Relaxed structures from a DFT study of Ir(CH2CHCH2)3 adsorbed on Ir(211) precovered with 7.7 O per nm²

They can include metastable forms and reference structures, such as a clean host or a free molecule. Learned potentials proposed many of the starting structures, and made any amorphous part.

A slab (C9H15Ir121O14), relaxed in rev-vdW-DF2 with the first 60 atoms held:
159
Lattice="13.643 0 0 -2.7286 13.3674 0 0 0 27.5" pbc="T T F"
Ir 6.822 0 6
Ir -0.273 1.337 6
Ir 6.276 2.674 6
Ir -0.819 4.01 6
Ir 5.73 5.347 6
Ir -1.364 6.684 6
Ir 5.184 8.02 6
Ir -1.91 9.357 6
Ir 4.639 10.694 6
Ir -2.456 12.031 6
Ir 2.183 0.446 6.788
Ir 8.732 1.782 6.788
Ir 1.637 3.119 6.788
Ir 8.186 4.456 6.788
Ir 1.091 5.792 6.788
Ir 7.64 7.129 6.788
Ir 0.546 8.466 6.788
Ir 7.094 9.803 6.788
Ir 0 11.139 6.788
Ir 6.549 12.476 6.788
Ir 11.187 0.891 7.575
Ir 4.093 2.228 7.575
Ir 10.642 3.565 7.575
Ir 3.547 4.901 7.575
Ir 10.096 6.238 7.575
Ir 3.002 7.575 7.575
Ir 9.55 8.912 7.575
Ir 2.456 10.248 7.575
Ir 9.004 11.585 7.575
Ir 1.91 12.922 7.575
Ir 0 0 8.363
Ir 6.549 1.337 8.363
Ir -0.546 2.674 8.363
Ir 6.003 4.01 8.363
Ir -1.091 5.347 8.363
Ir 5.457 6.684 8.363
Ir -1.637 8.02 8.363
Ir 4.912 9.357 8.363
Ir -2.183 10.694 8.363
Ir 4.366 12.031 8.363
Ir 9.004 0.446 9.151
Ir 1.91 1.782 9.151
Ir 8.459 3.119 9.151
Ir 1.364 4.456 9.151
Ir 7.913 5.792 9.151
Ir 0.819 7.129 9.151
Ir 7.367 8.466 9.151
Ir 0.273 9.803 9.151
Ir 6.822 11.139 9.151
Ir -0.273 12.476 9.151
Ir 4.366 0.891 9.938
Ir 10.914 2.228 9.938
Ir 3.82 3.565 9.938
Ir 10.369 4.901 9.938
Ir 3.274 6.238 9.938
Ir 9.823 7.575 9.938
Ir 2.729 8.912 9.938
Ir 9.277 10.248 9.938
Ir 2.183 11.585 9.938
Ir 8.732 12.922 9.938
Ir 13.349 1.337 10.698
Ir 6.257 2.674 10.709
Ir 12.804 4 10.733
Ir 5.722 5.35 10.705
Ir 12.27 6.676 10.692
Ir 5.156 8.017 10.72
Ir 11.718 9.359 10.713
Ir 4.62 10.687 10.737
Ir 11.175 12.007 10.718
Ir 4.072 13.357 10.713
Ir -0.003 11.147 11.445
Ir 2.155 0.437 11.479
Ir 8.724 1.777 11.486
Ir 1.623 3.11 11.482
Ir 8.179 4.44 11.504
Ir 1.068 5.781 11.487
Ir 7.633 7.13 11.474
Ir 0.53 8.474 11.498
Ir 7.075 9.801 11.477
Ir 6.523 12.475 11.503
Ir 11.194 0.89 12.282
Ir 4.088 2.234 12.269
Ir 10.66 3.558 12.306
Ir 3.543 4.893 12.28
Ir 10.101 6.219 12.307
Ir 2.992 7.574 12.311
Ir 9.559 8.925 12.256
Ir 2.43 10.255 12.308
Ir 9.005 11.578 12.259
Ir 1.885 12.922 12.295
Ir 13.619 0.021 13.033
Ir 12.004 7.962 13.034
Ir 6.501 1.324 13.063
Ir 5.952 3.969 13.113
Ir -1.084 5.331 13.14
Ir 5.399 6.673 13.098
Ir 4.921 9.34 13.073
Ir 4.297 12.029 13.136
Ir -0.541 2.667 13.181
Ir 11.408 10.685 13.186
Ir 1.88 1.766 13.819
Ir 1.329 4.378 13.8
Ir 7.96 5.851 13.847
Ir 0.791 7.119 13.825
Ir 0.239 9.815 13.773
Ir 9.013 0.421 13.902
Ir 8.515 3.054 13.87
Ir 7.374 8.481 13.863
Ir 6.799 11.123 13.867
Ir -0.326 12.42 13.873
Ir 3.182 6.194 14.566
Ir 9.884 7.564 14.566
Ir 8.818 12.903 14.573
Ir 4.513 0.952 14.68
Ir 10.943 2.152 14.666
Ir 3.794 3.554 14.661
Ir 10.354 4.95 14.669
Ir 9.287 10.229 14.681
Ir 2.141 11.632 14.663
O 7.098 4.195 14.772
O 6.483 6.899 14.821
Ir 2.534 8.775 14.839
O 4.456 9.088 14.931
O -1.135 10.807 14.926
O 5.384 12.233 14.855
O 2.359 0.527 15.3
O 9.03 1.802 15.432
O 7.299 9.844 15.371
Ir -0.769 4.099 15.557
H 0.174 1.45 15.792
C 0.282 7.038 15.894
O 10.11 8.847 15.907
O 9.546 11.771 15.893
O 4.548 2.402 15.983
O 3.771 5.074 15.966
H -0.754 7.408 15.954
O 2.503 10.358 16.034
O 2.406 13.011 15.975
C 13.188 2.059 16.447
H 1.495 5.335 16.407
C 1.26 8.041 16.424
C 0.445 5.654 16.459
C 11.818 1.538 16.564
C 9.3 4.827 16.589
H 8.403 5.449 16.598
H 11.809 0.45 16.739
H 0.797 8.958 16.808
H 9.133 3.779 16.852
C 10.556 5.419 16.852
H 10.623 6.503 16.982
H 1.322 3.056 17.085
H 1.988 7.633 17.141
C 0.235 3.027 17.204
H 11.161 1.99 17.315
C 11.679 4.611 17.308
H 0.21 5.695 17.534
H 11.341 3.662 17.735
H 12.297 5.137 18.04
H -0.132 3.376 18.169

A slab (C9H15Ir121O14), relaxed in rev-vdW-DF2 with the first 60 atoms held:
159
Lattice="13.643 0 0 -2.7286 13.3674 0 0 0 27.5" pbc="T T F"
Ir 6.822 0 6
Ir -0.273 1.337 6
Ir 6.276 2.674 6
Ir -0.819 4.01 6
Ir 5.73 5.347 6
Ir -1.364 6.684 6
Ir 5.184 8.02 6
Ir -1.91 9.357 6
Ir 4.639 10.694 6
Ir -2.456 12.031 6
Ir 2.183 0.446 6.788
Ir 8.732 1.782 6.788
Ir 1.637 3.119 6.788
Ir 8.186 4.456 6.788
Ir 1.091 5.792 6.788
Ir 7.64 7.129 6.788
Ir 0.546 8.466 6.788
Ir 7.094 9.803 6.788
Ir 0 11.139 6.788
Ir 6.549 12.476 6.788
Ir 11.187 0.891 7.575
Ir 4.093 2.228 7.575
Ir 10.642 3.565 7.575
Ir 3.547 4.901 7.575
Ir 10.096 6.238 7.575
Ir 3.002 7.575 7.575
Ir 9.55 8.912 7.575
Ir 2.456 10.248 7.575
Ir 9.004 11.585 7.575
Ir 1.91 12.922 7.575
Ir 0 0 8.363
Ir 6.549 1.337 8.363
Ir -0.546 2.674 8.363
Ir 6.003 4.01 8.363
Ir -1.091 5.347 8.363
Ir 5.457 6.684 8.363
Ir -1.637 8.02 8.363
Ir 4.912 9.357 8.363
Ir -2.183 10.694 8.363
Ir 4.366 12.031 8.363
Ir 9.004 0.446 9.151
Ir 1.91 1.782 9.151
Ir 8.459 3.119 9.151
Ir 1.364 4.456 9.151
Ir 7.913 5.792 9.151
Ir 0.819 7.129 9.151
Ir 7.367 8.466 9.151
Ir 0.273 9.803 9.151
Ir 6.822 11.139 9.151
Ir -0.273 12.476 9.151
Ir 4.366 0.891 9.938
Ir 10.914 2.228 9.938
Ir 3.82 3.565 9.938
Ir 10.369 4.901 9.938
Ir 3.274 6.238 9.938
Ir 9.823 7.575 9.938
Ir 2.729 8.912 9.938
Ir 9.277 10.248 9.938
Ir 2.183 11.585 9.938
Ir 8.732 12.922 9.938
Ir 13.345 1.336 10.704
Ir 6.257 2.677 10.707
Ir 12.802 4.003 10.733
Ir 5.721 5.35 10.706
Ir 12.265 6.692 10.723
Ir 5.159 8.019 10.716
Ir 11.72 9.353 10.706
Ir 4.641 10.688 10.718
Ir 11.179 12.006 10.722
Ir 4.067 13.355 10.712
Ir 2.149 0.437 11.456
Ir 8.723 1.776 11.486
Ir 1.62 3.108 11.481
Ir 8.178 4.441 11.504
Ir 1.065 5.778 11.486
Ir 7.63 7.126 11.47
Ir 0.542 8.469 11.472
Ir 7.077 9.801 11.479
Ir -0.005 11.145 11.467
Ir 6.528 12.477 11.498
Ir 11.191 0.896 12.286
Ir 4.08 2.228 12.27
Ir 10.657 3.555 12.304
Ir 3.537 4.889 12.276
Ir 10.11 6.233 12.314
Ir 2.991 7.574 12.312
Ir 9.537 8.923 12.257
Ir 2.442 10.267 12.292
Ir 9.014 11.575 12.259
Ir 1.9 12.92 12.284
Ir 10.893 13.366 13.048
Ir 6.496 1.324 13.06
Ir 5.947 3.963 13.112
Ir -1.09 5.336 13.139
Ir 5.393 6.674 13.089
Ir 4.915 9.342 13.06
Ir 4.309 12.033 13.13
Ir 13.094 2.667 13.184
Ir 11.998 7.955 13.154
Ir 11.414 10.733 13.2
Ir 1.867 1.754 13.819
Ir 1.326 4.375 13.798
Ir 7.934 5.835 13.843
Ir 0.818 7.088 13.825
Ir 0.304 9.837 13.76
Ir -0.307 12.483 13.838
Ir 9.006 0.416 13.908
Ir 8.507 3.048 13.867
Ir 7.345 8.471 13.861
Ir 6.773 11.133 13.863
Ir 3.2 6.183 14.564
Ir 9.778 7.535 14.575
O -1.451 9.441 14.615
Ir 8.807 12.9 14.573
Ir 4.488 0.946 14.664
Ir 10.937 2.154 14.666
Ir 3.783 3.543 14.659
Ir 10.341 4.945 14.668
Ir 9.248 10.247 14.677
Ir 2.095 11.604 14.652
O 7.084 4.178 14.777
O 6.455 6.885 14.822
Ir 2.552 8.758 14.83
O 4.467 9.094 14.928
O 5.364 12.237 14.87
O 2.292 0.471 15.309
O 9.024 1.8 15.43
O 7.271 9.846 15.358
Ir -0.773 4.096 15.558
H 0.158 1.443 15.796
C 0.298 7.019 15.886
H -0.736 7.393 15.943
O 9.963 8.815 15.923
O 9.512 11.772 15.911
O 2.394 12.989 15.943
O 4.525 2.383 15.983
O 3.763 5.059 15.97
O 2.494 10.343 16.025
C 13.176 2.054 16.45
H 1.501 5.312 16.411
C 1.275 8.023 16.414
C 0.453 5.639 16.46
C 11.805 1.54 16.568
C 9.296 4.816 16.59
H 8.396 5.433 16.601
H 11.79 0.452 16.745
C 10.55 5.413 16.849
H 0.811 8.938 16.802
H 9.134 3.767 16.855
H 10.613 6.499 16.972
H 1.314 3.043 17.086
H 2.007 7.618 17.13
C 0.228 3.019 17.206
H 11.147 1.998 17.315
C 11.678 4.615 17.309
H 0.219 5.685 17.536
H 11.345 3.668 17.745
H 12.295 5.151 18.033
H -0.137 3.373 18.17

A slab (C9H15Ir121O14), relaxed in rev-vdW-DF2 with the first 60 atoms held:
159
Lattice="13.643 0 0 -2.7286 13.3674 0 0 0 27.5" pbc="T T F"
Ir 6.822 0 6
Ir -0.273 1.337 6
Ir 6.276 2.674 6
Ir -0.819 4.01 6
Ir 5.73 5.347 6
Ir -1.364 6.684 6
Ir 5.184 8.02 6
Ir -1.91 9.357 6
Ir 4.639 10.694 6
Ir -2.456 12.031 6
Ir 2.183 0.446 6.788
Ir 8.732 1.782 6.788
Ir 1.637 3.119 6.788
Ir 8.186 4.456 6.788
Ir 1.091 5.792 6.788
Ir 7.64 7.129 6.788
Ir 0.546 8.466 6.788
Ir 7.094 9.803 6.788
Ir 0 11.139 6.788
Ir 6.549 12.476 6.788
Ir 11.187 0.891 7.575
Ir 4.093 2.228 7.575
Ir 10.642 3.565 7.575
Ir 3.547 4.901 7.575
Ir 10.096 6.238 7.575
Ir 3.002 7.575 7.575
Ir 9.55 8.912 7.575
Ir 2.456 10.248 7.575
Ir 9.004 11.585 7.575
Ir 1.91 12.922 7.575
Ir 0 0 8.363
Ir 6.549 1.337 8.363
Ir -0.546 2.674 8.363
Ir 6.003 4.01 8.363
Ir -1.091 5.347 8.363
Ir 5.457 6.684 8.363
Ir -1.637 8.02 8.363
Ir 4.912 9.357 8.363
Ir -2.183 10.694 8.363
Ir 4.366 12.031 8.363
Ir 9.004 0.446 9.151
Ir 1.91 1.782 9.151
Ir 8.459 3.119 9.151
Ir 1.364 4.456 9.151
Ir 7.913 5.792 9.151
Ir 0.819 7.129 9.151
Ir 7.367 8.466 9.151
Ir 0.273 9.803 9.151
Ir 6.822 11.139 9.151
Ir -0.273 12.476 9.151
Ir 4.366 0.891 9.938
Ir 10.914 2.228 9.938
Ir 3.82 3.565 9.938
Ir 10.369 4.901 9.938
Ir 3.274 6.238 9.938
Ir 9.823 7.575 9.938
Ir 2.729 8.912 9.938
Ir 9.277 10.248 9.938
Ir 2.183 11.585 9.938
Ir 8.732 12.922 9.938
Ir 13.358 1.332 10.702
Ir 6.272 2.685 10.702
Ir 12.808 4.002 10.746
Ir 5.717 5.348 10.72
Ir 12.255 6.673 10.712
Ir 5.173 8.017 10.716
Ir 11.712 9.357 10.717
Ir 4.626 10.688 10.71
Ir 11.172 12.045 10.718
Ir 4.069 13.351 10.7
Ir 2.161 0.46 11.515
Ir 8.724 1.781 11.474
Ir 1.629 3.119 11.47
Ir 8.188 4.445 11.467
Ir 1.081 5.767 11.454
Ir 7.643 7.126 11.464
Ir 0.508 8.455 11.489
Ir 7.089 9.8 11.476
Ir -0.033 11.132 11.486
Ir 6.528 12.478 11.461
Ir 11.171 0.887 12.26
Ir 4.11 2.225 12.295
Ir 10.648 3.547 12.252
Ir 3.553 4.904 12.281
Ir 10.097 6.228 12.305
Ir 2.981 7.568 12.293
Ir 9.536 8.908 12.323
Ir 2.447 10.238 12.27
Ir 9.003 11.592 12.293
Ir 1.901 12.917 12.293
Ir 6.51 1.319 13.03
Ir 5.945 3.973 13.12
Ir 12.539 5.34 13.142
Ir 5.405 6.679 13.124
Ir 11.995 8.053 13.127
Ir 4.834 9.338 13.1
Ir -2.184 10.694 13.13
Ir 4.301 12.052 13.116
Ir 10.899 13.264 13.133
Ir 13.009 2.683 13.159
Ir 8.399 3.067 13.842
Ir 0.804 7.111 13.773
Ir 0.218 9.758 13.806
Ir 6.838 11.19 13.824
Ir -0.234 12.451 13.844
Ir 8.918 0.454 13.859
Ir 2.027 1.833 13.875
Ir 1.309 4.47 13.906
Ir 7.982 5.774 13.921
Ir 7.484 8.432 13.938
O 0.175 1.378 14.507
Ir 2.147 11.547 14.549
Ir 3.816 3.644 14.626
Ir 10.348 4.88 14.568
Ir 9.927 7.511 14.637
Ir 8.699 12.883 14.573
Ir 4.367 0.708 14.699
Ir 10.869 2.203 14.667
Ir 3.287 6.309 14.684
Ir 2.645 8.867 14.664
Ir 9.233 10.259 14.679
O 7.027 4.217 14.824
O 6.522 6.888 14.819
O 5.991 9.558 14.75
O -0.083 5.64 14.912
O 5.382 12.228 14.854
O 8.887 1.801 15.373
O 1.908 3.205 15.397
Ir -1.848 9.661 15.588
O 4.697 2.269 15.742
O 11.639 0.812 15.911
O 11.037 3.757 15.906
O 4.131 5.069 15.903
O 2.755 10.399 15.927
C -0.536 12.457 15.967
O 3.151 7.651 16.078
H -1.522 12.939 16.067
H -0.188 7.535 16.233
C 0.57 13.361 16.444
H 11.363 6.064 16.477
H 0.516 10.652 16.494
C -0.501 11.063 16.537
C 10.739 6.968 16.559
H 7.2 10.285 16.625
C 8.172 10.781 16.586
C -0.722 8.27 16.836
H 8.149 11.855 16.798
H 2.944 0.929 16.898
C 9.326 10.042 16.909
H 10.64 11.726 16.971
C 11.55 8.069 17.114
C 10.64 10.641 17.14
H 1.312 12.869 17.09
H 9.85 6.742 17.169
H 9.176 9 17.198
H -0.104 8.795 17.568
H -0.768 11.101 17.608
H 11.156 8.514 18.03
H 11.087 10.405 18.113

A slab (C9H15Ir121O14), relaxed in rev-vdW-DF2 with the first 60 atoms held:
159
Lattice="13.643 0 0 -2.7286 13.3674 0 0 0 27.5" pbc="T T F"
Ir 6.822 0 6
Ir -0.273 1.337 6
Ir 6.276 2.674 6
Ir -0.819 4.01 6
Ir 5.73 5.347 6
Ir -1.364 6.684 6
Ir 5.184 8.02 6
Ir -1.91 9.357 6
Ir 4.639 10.694 6
Ir -2.456 12.031 6
Ir 2.183 0.446 6.788
Ir 8.732 1.782 6.788
Ir 1.637 3.119 6.788
Ir 8.186 4.456 6.788
Ir 1.091 5.792 6.788
Ir 7.64 7.129 6.788
Ir 0.546 8.466 6.788
Ir 7.094 9.803 6.788
Ir 0 11.139 6.788
Ir 6.549 12.476 6.788
Ir 11.187 0.891 7.575
Ir 4.093 2.228 7.575
Ir 10.642 3.565 7.575
Ir 3.547 4.901 7.575
Ir 10.096 6.238 7.575
Ir 3.002 7.575 7.575
Ir 9.55 8.912 7.575
Ir 2.456 10.248 7.575
Ir 9.004 11.585 7.575
Ir 1.91 12.922 7.575
Ir 0 0 8.363
Ir 6.549 1.337 8.363
Ir -0.546 2.674 8.363
Ir 6.003 4.01 8.363
Ir -1.091 5.347 8.363
Ir 5.457 6.684 8.363
Ir -1.637 8.02 8.363
Ir 4.912 9.357 8.363
Ir -2.183 10.694 8.363
Ir 4.366 12.031 8.363
Ir 9.004 0.446 9.151
Ir 1.91 1.782 9.151
Ir 8.459 3.119 9.151
Ir 1.364 4.456 9.151
Ir 7.913 5.792 9.151
Ir 0.819 7.129 9.151
Ir 7.367 8.466 9.151
Ir 0.273 9.803 9.151
Ir 6.822 11.139 9.151
Ir -0.273 12.476 9.151
Ir 4.366 0.891 9.938
Ir 10.914 2.228 9.938
Ir 3.82 3.565 9.938
Ir 10.369 4.901 9.938
Ir 3.274 6.238 9.938
Ir 9.823 7.575 9.938
Ir 2.729 8.912 9.938
Ir 9.277 10.248 9.938
Ir 2.183 11.585 9.938
Ir 8.732 12.922 9.938
Ir 13.35 1.327 10.707
Ir 6.259 2.671 10.693
Ir 12.8 4.012 10.71
Ir 5.703 5.349 10.721
Ir 12.254 6.67 10.715
Ir 5.159 8.006 10.711
Ir 11.71 9.353 10.695
Ir 4.609 10.696 10.711
Ir 11.157 12.035 10.714
Ir 4.07 13.355 10.716
Ir 2.17 0.44 11.447
Ir 1.077 5.786 11.442
Ir 7.631 7.122 11.446
Ir 6.534 12.474 11.434
Ir 8.708 1.781 11.505
Ir 1.612 3.116 11.5
Ir 8.156 4.449 11.502
Ir 0.518 8.455 11.486
Ir 7.067 9.799 11.499
Ir -0.035 11.14 11.478
Ir 11.184 0.893 12.294
Ir 4.088 2.227 12.294
Ir 10.645 3.568 12.302
Ir 3.557 4.899 12.333
Ir 10.096 6.224 12.298
Ir 2.989 7.576 12.298
Ir 9.54 8.916 12.291
Ir 2.464 10.257 12.297
Ir 9.005 11.584 12.304
Ir 1.907 12.918 12.309
Ir 6.532 1.349 13.047
Ir 13.084 2.672 13.073
Ir 6.013 3.981 13.073
Ir 11.983 8.044 13.082
Ir 4.898 9.355 13.072
Ir 11.463 10.665 13.084
Ir 12.523 5.345 13.167
Ir 5.428 6.672 13.172
Ir 4.336 12.023 13.183
Ir 10.882 13.353 13.166
Ir 9.005 0.42 13.774
Ir 1.9 1.813 13.833
Ir 1.371 4.42 13.814
Ir 7.913 5.781 13.796
Ir 0.779 7.154 13.806
Ir 7.359 8.494 13.815
Ir 0.251 9.8 13.766
Ir 6.818 11.102 13.819
Ir -0.292 12.441 13.803
Ir 8.453 3.091 13.877
Ir 3.826 3.486 14.649
Ir 3.22 6.339 14.642
Ir 4.476 0.919 14.678
Ir 10.949 2.192 14.65
Ir 10.309 4.921 14.67
Ir 9.891 7.576 14.666
Ir 2.711 8.9 14.66
Ir 9.291 10.232 14.665
Ir 2.103 11.587 14.672
Ir 8.723 12.935 14.671
O 1.145 0.244 14.874
O 0.046 5.564 14.88
O 6.587 6.937 14.881
O 5.487 12.248 14.897
H 6.889 1.973 15.597
C 7.816 2.492 15.858
O 10.977 3.632 15.95
H 6.046 4.66 15.914
O 3.815 4.963 15.871
O 9.921 8.988 15.995
O 2.749 10.321 15.971
O 9.315 11.639 15.984
O 2.105 12.965 16.034
O 11.377 0.933 16.053
O 4.665 2.398 16.08
O 10.284 6.279 16.051
O 3.195 7.645 16.065
H 8.542 1.747 16.211
C 6.623 4.539 16.83
C 7.59 3.52 16.901
H 6.382 0.443 17.255
H 6.775 5.467 17.386
H 8.404 3.64 17.625
H 3.91 0.953 17.839
Ir 5.648 2.988 18.001
H 4.72 5.63 18.134
C 6.624 0.966 18.182
H 7.669 0.937 18.495
H 3.239 4.622 18.541
C 4.319 4.748 18.625
C 4.296 1.41 18.752
C 5.625 1.137 19.169
H 7.037 4.857 19.374
H 3.548 1.665 19.504
C 6.428 4.006 19.688
C 4.992 4.115 19.693
H 5.908 1.28 20.216
H 4.419 3.522 20.411
H 6.892 3.402 20.473

A slab (C9H15Ir121O14), relaxed in rev-vdW-DF2 with the first 60 atoms held:
159
Lattice="13.643 0 0 -2.7286 13.3674 0 0 0 27.5" pbc="T T F"
Ir 6.822 0 6
Ir -0.273 1.337 6
Ir 6.276 2.674 6
Ir -0.819 4.01 6
Ir 5.73 5.347 6
Ir -1.364 6.684 6
Ir 5.184 8.02 6
Ir -1.91 9.357 6
Ir 4.639 10.694 6
Ir -2.456 12.031 6
Ir 2.183 0.446 6.788
Ir 8.732 1.782 6.788
Ir 1.637 3.119 6.788
Ir 8.186 4.456 6.788
Ir 1.091 5.792 6.788
Ir 7.64 7.129 6.788
Ir 0.546 8.466 6.788
Ir 7.094 9.803 6.788
Ir 0 11.139 6.788
Ir 6.549 12.476 6.788
Ir 11.187 0.891 7.575
Ir 4.093 2.228 7.575
Ir 10.642 3.565 7.575
Ir 3.547 4.901 7.575
Ir 10.096 6.238 7.575
Ir 3.002 7.575 7.575
Ir 9.55 8.912 7.575
Ir 2.456 10.248 7.575
Ir 9.004 11.585 7.575
Ir 1.91 12.922 7.575
Ir 0 0 8.363
Ir 6.549 1.337 8.363
Ir -0.546 2.674 8.363
Ir 6.003 4.01 8.363
Ir -1.091 5.347 8.363
Ir 5.457 6.684 8.363
Ir -1.637 8.02 8.363
Ir 4.912 9.357 8.363
Ir -2.183 10.694 8.363
Ir 4.366 12.031 8.363
Ir 9.004 0.446 9.151
Ir 1.91 1.782 9.151
Ir 8.459 3.119 9.151
Ir 1.364 4.456 9.151
Ir 7.913 5.792 9.151
Ir 0.819 7.129 9.151
Ir 7.367 8.466 9.151
Ir 0.273 9.803 9.151
Ir 6.822 11.139 9.151
Ir -0.273 12.476 9.151
Ir 4.366 0.891 9.938
Ir 10.914 2.228 9.938
Ir 3.82 3.565 9.938
Ir 10.369 4.901 9.938
Ir 3.274 6.238 9.938
Ir 9.823 7.575 9.938
Ir 2.729 8.912 9.938
Ir 9.277 10.248 9.938
Ir 2.183 11.585 9.938
Ir 8.732 12.922 9.938
Ir 6.801 0.001 10.705
Ir -0.261 1.331 10.669
Ir 12.815 4.007 10.705
Ir 5.708 5.331 10.733
Ir 12.265 6.684 10.693
Ir 5.167 8.016 10.723
Ir 11.705 9.362 10.731
Ir 4.613 10.7 10.748
Ir 11.172 12.02 10.716
Ir 6.246 2.663 10.75
Ir 2.165 0.423 11.472
Ir 8.721 1.794 11.456
Ir 1.622 3.106 11.493
Ir 8.16 4.434 11.49
Ir 1.061 5.791 11.496
Ir 7.625 7.137 11.452
Ir 0.511 8.475 11.473
Ir 7.078 9.8 11.468
Ir 6.544 12.461 11.465
Ir -0.025 11.136 11.556
Ir 10.666 3.577 12.232
Ir 8.991 11.602 12.242
Ir 11.189 0.913 12.273
Ir 4.11 2.226 12.309
Ir 3.545 4.906 12.303
Ir 10.115 6.217 12.31
Ir 3.009 7.58 12.268
Ir 9.535 8.907 12.258
Ir 2.459 10.263 12.272
Ir 1.898 12.918 12.274
Ir 13.606 0.015 13.037
Ir 13.073 2.661 13.087
Ir 6.073 3.977 13.112
Ir 5.409 6.655 13.121
Ir 11.985 7.984 13.057
Ir 4.823 9.371 13.136
Ir 6.513 1.367 13.215
Ir -1.088 5.332 13.164
Ir -2.147 10.696 13.183
Ir 4.303 12.039 13.183
Ir 9.013 0.475 13.764
Ir 1.882 1.776 13.775
Ir 8.539 3.165 13.837
Ir 1.33 4.46 13.788
Ir 7.925 5.775 13.787
Ir 0.766 7.119 13.791
Ir 0.202 9.695 13.879
Ir 6.795 11.183 13.871
Ir -0.39 12.527 13.888
Ir 7.331 8.419 14.002
Ir 8.734 12.947 14.524
O 7.271 0.117 14.645
Ir 4.241 0.942 14.609
Ir 10.931 2.199 14.603
Ir 3.155 6.193 14.566
Ir 9.832 7.534 14.568
Ir 9.258 10.271 14.615
Ir 10.424 4.965 14.664
Ir 2.725 8.873 14.682
Ir 2.214 11.523 14.719
Ir 3.612 3.559 14.756
O 5.87 9.643 14.815
O 6.474 6.701 14.857
O 5.537 3.937 14.97
O 11.078 10.628 15.121
O 0.236 11.181 15.271
O 2.292 0.558 15.386
O 0.71 8.392 15.373
Ir -0.673 3.903 15.561
O 7.92 11.489 15.632
O 9.583 3.36 15.665
O 8.547 8.652 15.657
O 3.447 7.431 15.926
O 3.06 10.307 15.943
O 2.339 13.147 15.852
H -0.439 6.466 16.095
H 12.264 0.118 16.208
C 11.707 1.125 16.296
H 11.756 8.106 16.295
C 10.866 7.465 16.38
C 11.147 6.017 16.504
C 2.366 3.309 16.562
H 1.47 5.256 16.631
C -1.049 5.704 16.598
H 2.174 2.237 16.672
C 1.177 4.199 16.722
C 12.73 2.078 16.8
C 3.678 3.746 16.898
H 10.864 0.976 16.985
H 0.094 1.695 16.988
H 10.153 7.856 17.118
H 3.855 4.786 17.185
H 10.507 5.505 17.237
H 4.412 3.026 17.27
C 12.249 3.226 17.48
H 11.164 3.359 17.544
H -0.718 5.635 17.646
H 0.84 4.053 17.763
H 12.804 3.642 18.321
